{"formula": "T′-Pr₂CuO₄", "sg": "I4/mmm, tetragonal", "case": "biaxially strained by +2.4% in the (001) plane, cell otherwise fixed", "xc": "PET-OMat-S (machine-learned potential)", "E_strain [meV/atom]": 17.44, "average in-plane stress (tensile positive) [GPa]": 7.755}